Compound  Space group  Case  Theory  Remark  Result
zinc blende boron nitride  -  Sr substitutional on B (SrB), under the most favourable growth conditions for the dopant, Δμ_Sr = -1.38 eV and Δμ_B = -1.6 eV relative to the elemental phases  r²SCAN with HSE06 band edges  not converged with the cell's size; not checked against measurements  formation energy at the VBM for charge state -1 17.23 eV; defect formation energy at mid-gap 14.34 eV
B-tantalum pentoxide  -  As substitutional on O (AsO), site 8f (2 Ta, ⟨d⟩ = 1.92 Å), chemical potentials of the pure elements  hybrid DFT (HSE06)  an unsure finite-size correction; not checked against measurements  formation energy at the VBM for charge state +7 -13.04 eV
ordered Mg0.5Zn0.5Se  No. 115  Cu interstitial defect (Cu_i), ordered alloy, at the chemical-potential limit that minimizes the defect formation energy, μ_Cu = 0 eV referenced to the element  r²SCAN+rVV10 with HSE06 band edges + a hydrogenic model with r²SCAN's band mass  a lower state may be missing; not checked against measurements  formation energy at the VBM for charge state 0 2.47 eV
Dy2O3  Ia-3  interstitial Fe, with the pure elements as reservoirs  hybrid DFT (HSE06)  a lower state may be missing; a hybrid suits this metal reservoir poorly; the guest's 4f shell is frozen; not checked against measurements  formation energy at the VBM for charge state -1 9.64 eV
monoclinic hafnium oxide  No. 14  W substitutional on Hf (WHf), under the most favourable growth conditions for the dopant, Δμ_W = 0 eV and Δμ_Hf = -5.11 eV relative to the elemental phases  r²SCAN with HSE06 band edges  not checked against measurements  formation energy at the VBM for charge state -3 16.47 eV
MgAl2O4 spinel  Fd-3m  interstitial Ni, in the growth that favours it most, with chemical potentials relative to the elements of 0 eV for Ni  r²SCAN with HSE06 band edges  a lower state may be missing; not checked against measurements  formation energy at the VBM for charge state +2 -2.64 eV; formation energy at the VBM for charge state +1 1.44 eV; formation energy at the VBM for charge state 0 6.37 eV; formation energy at the VBM for charge state -1 13.88 eV; formation energy at the VBM for charge state -2 20.47 eV; defect formation energy at mid-gap 4.54 eV
Aurivillius-phase SrBi2Ta2O9  Cmc21  Ba on Ta's site, in the growth that favours it most, with chemical potentials relative to the elements of -5.52 eV for Ba and -8.93 eV for Ta  r²SCAN with HSE06 band edges  not converged with the cell's size; not checked against measurements  formation energy at the VBM for charge state +1 3.89 eV; formation energy at the VBM for charge state 0 5.14 eV; formation energy at the VBM for charge state -1 6.06 eV; formation energy at the VBM for charge state -2 8.47 eV; formation energy at the VBM for charge state -3 9.76 eV; defect formation energy at mid-gap 4.11 eV
ordered Sc0.125Al0.875N  No. 8  Ca substitutional on Al (CaAl), chemically ordered alloy, host site 2a with 4-fold N coordination, d_avg = 1.91 Å, in the growth limit that most favors the defect, μ_Ca = -1.15 eV and μ_Al = -2.23 eV vs. the elements  r²SCAN with HSE06 band edges  the host itself is unstable; the chemical potentials are unsure; not converged with the cell's size; not checked against measurements  formation energy at the VBM for charge state -1 4.00 eV; defect formation energy at mid-gap 1.33 eV